Calculated properties

silicon diphosphate [C2, no. 5]
functional: r²SCAN
net magnetic moment: 0.00 μB per atom

Mg3ZrO5 [C2/m], no spin
functional: r²SCAN
volume: 11.0 Å³ per atom

tin niobium telluride (Sn3NbTe5) [P-1, no. 2]
functional: r2SCAN+rVV10
density: 6.63 g/cm³
energy above competing phases: 28 meV/atom
cohesive energy: 3.64 eV/atom
states at Fermi level: 0.28 per eV per atom

intermetallic Fe2Ni2Ir [P2/m, no. 10]
functional: r²SCAN
largest atomic moment: 3.20 μB
magnetisation: 0.88 T
size of the spin polarisation at Fermi level: 28 %
lead of parallel spins over the best other order: -48 meV per magnetic atom